DFT results

Compound, Case, Method, Remark, "Binding energy of the Ir 4f7/2 photoemission line (zero at the Fermi level, calibrated using one measured line) [eV]", ΔE_B(Ir 4f7/2) relative to the substrate line [eV]
pristine iridium (111) substrate, "surface Ir atom (bonded to 9 Ir, and to Cl of the adsorbate; 0.1 Å above the adsorbate-free surface's top heavy atom; one of 4 alike) beside intact adsorbed SnCl4, areal coverage of 0.98 per square nanometer", RPBE ΔSCF on r2SCAN+rVV10 geometries, "its lab check passed, but had no case like this; partly dissociated, with a bond stretched by over 18%; at best metastable, as a reacted form is lower", 60.65, -0.16